DFT results

With SevenNet-l3i5 (machine-learned potential), we obtain for AgHg2GaSe4 [I-42m] a volume of 28.4 Å³ per atom.
With HSE, we obtain for In2GaAlAs3P [Cm] (-2% biaxial strain in the (001) plane) a volume of 24.3 Å³ per atom.
With LDA, we obtain for VFeCoSn [F-43m, cubic] a volume of 12.6 Å³ per atom.
Calculations on WPdNi4 [F-43m, cubic] with MS-PBEl yield a volume of 11.7 Å³ per atom.